DFT results

Q: What does WC give for the (010) surface plane of CoIn2 (Fddd, #70) (9.4 Å thick film)?
A: The net moment is 0.25 μB per atom.

Task: estimate the optPBE-vdW result for Co7Ag3 (Amm2, #38).
Answer: net moment 1.17 μB per atom

Task: estimate the vdW-DF-C09 result for the (101) surface plane of K2RuCl4Br2 (I4/mmm, #139) (11.4 Å thick film).
Answer: net moment 0.22 μB per atom

Q: What does HSE06 hybrid DFT give for the (11-20) surface plane of MgSc2MnO6 (R-3, #148) (10.5 Å thick film)?
A: The net moment is 0.30 μB per atom.

Q: What does DFT (PBEsol) give for RuCo4InGa2 (I4/mmm, #139)?
A: The net moment is 0.12 μB per atom.

Q: What does r2SCAN meta-GGA give for the (001) surface plane of Co2Pt (I41/amd, #141) (11.0 Å thick film)?
A: The net moment is 1.44 μB per atom.

Q: What does HSE12s give for a (100)-oriented film of Ca2CuFeO3S (~8 Å thick, outermost Fe replaced by Al)?
A: The net moment is 0.31 μB per atom.

Task: estimate the DFT (PBEsol) result for the (100) surface of FeCoPt2 (I4/mmm) (7.5 Å film).
Answer: net moment 1.43 μB per atom

Q: What does r2SCAN+D3(BJ) give for HfTiVSe6 (Cm, #8)?
A: The net moment is 0.14 μB per atom.

Task: estimate the WC result for Rb2CoF6 (Fm-3m, #225) (remark: doubtful: the run may have ended in a false, metastable or unconverged electronic or spin state).
Answer: net moment 0.55 μB per atom

Task: estimate the MVS result for a nanosheet of HfVS2Se2 (C2/m, #12) (2 layers thick).
Answer: net moment 0.17 μB per atom

Q: What does r2SCAN meta-GGA give for the (110) surface plane of MnFe2CoNi2 (P4/mmm, #123) (6.9 Å thick film)?
A: The net moment is 2.15 μB per atom.